Simulation summary

At the r²SCAN+D3(BJ) level, C5H7N11O6 (P-1) (under 0.5 GPa) shows a longest O bond length in the first coordination shell of 1.260 Å and a volume change of -2.497 %.

At the HSE level, MgBi2O4 (C2/m) (under 3 GPa) shows a longest O bond length in the first coordination shell of 2.325 Å and a volume change of -5.569 %.

At the rVV10 level, C14H24N2NiO15P4 (C2/c) (under 1 GPa) (remark: doubtful) shows a longest O bond length in the first coordination shell of 1.759 Å.

According to r²SCAN, KAsHf2O6 (Amm2) has a longest O bond length in the first coordination shell of 2.235 Å.

According to r²SCAN, orthorhombic La2CuO4 (uniaxial strain ∥ [010]: +3%) has a longest O bond length in the first coordination shell of 2.721 Å and an average transverse strain of -0.962 %.

According to r²SCAN+D3(BJ), C2I4O2Pt2 (C2/c) (+1.6% equibiaxial strain in (010)) has a longest O bond length in the first coordination shell of 1.137 Å and a lattice strain Δd/d_0 of the (010) planes of -1.720 %.

According to HSE06+D3, C12H8O2S (C2/c) (under 0.5 GPa) has a longest O bond length in the first coordination shell of 1.434 Å and a volume change of -3.945 %.

At the r²SCAN level, triclinic CuWO4 (P-1) (at 6 GPa) (remark: doubtful: the cell's symmetry or starting geometry may have kept it from a lower structure) shows a longest O bond length in the first coordination shell of 2.102 Å and a volume change of -6.720 %.

At the r²SCAN+rVV10 level, orthorhombic PbO (+3.6% equibiaxial strain in (100)) shows a longest O bond length in the first coordination shell of 2.539 Å and a lattice strain Δd/d_0 of the (100) planes of -1.949 %.

At the r²SCAN+rVV10 level, C6H14F2N2O10Sn2 (P-1) (under 2 GPa) shows a longest O bond length in the first coordination shell of 1.272 Å and a volume change of -6.473 %.

According to r²SCAN+D3(BJ), C4H6N4O3Se2 (P-1) (-2.4% equibiaxial strain in (100)) has a longest O bond length in the first coordination shell of 1.614 Å.

According to GGA-PBEsol, La2AlLuO6 (Pm) (-1% uniaxial strain along [001]) has a longest O bond length in the first coordination shell of 2.456 Å and an average transverse strain of 0.281 %.